DFT results

Au2LaGeSi (I4mm, no. 107) | r2SCAN+SOC | formation energy -0.69 eV per atom
MnSe2 (P63/mmc) | PET-OMat-S (machine-learned potential) (remark: not the ground state; doubtful: it includes the strain energy of another functional's geometry) | formation energy -0.36 eV per atom; vs experimental value: MnSe2 (Pa-3): formation enthalpy = -180.5 kJ/mol (298 K)
TiSn4S4Se6 (P3m1, no. 156) | DFT (LDA) (remark: doubtful: it includes the strain energy of another functional's geometry) | formation energy -0.54 eV per atom
Ga3AlAsSb2P (Pm) | hybrid DFT (HSE06) | formation energy -0.37 eV per atom